Simulation summary

rev-vdW-DF2 gives one hafnium atom incorporated on the cobalt sublattice of CoSi2 at 1.9 Å below the Co/Si-terminated (110) face (Hf moves off-site on relaxation) (remark: a host atom moved far off its site; metastable, as the impurity lies lower away from the site) a Hf height above the topmost atoms of the clean surface of -0.72 Å, a Hf offset from the lattice site of 1.21 Å, a shortest d(Hf–Si) of 2.70 Å, a shortest d(Hf–Co) of 3.26 Å, a QTAIM charge of Hf of 1.33 e and a maximum host-atom displacement of 1.31 Å.

rev-vdW-DF2 gives a substitutional Hf impurity at a lattice site 2.5 Å beneath the (111) surface of Mo a Hf height above the topmost atoms of the clean surface of -2.47 Å, a Hf offset from the lattice site of 0.02 Å, a shortest d(Hf–Mo) of 2.61 Å, a QTAIM charge of Hf of 1.03 e and a maximum host-atom displacement of 0.14 Å.